At the DFT (r2SCAN) level, 2H-Au (uniaxially strained by +0.5% along [11-20]) (remark: without LO-TO splitting) shows a maximum zone-center phonon frequency (no LO-TO splitting) of 134 1/cm. According to HISS, Ba3Sr (P-6m2) has a lowest optical phonon frequency at Γ (imaginary shown as negative) of 18.71 1/cm. According to DFT (PBEsol), YSAt (P2_1/m) has a cell volume per atom of 35.3 Å³ per atom. According to PBEsol+D3(BJ), Mg2CdZnSe4 (R3m) has a me* of 0.22 mₑ.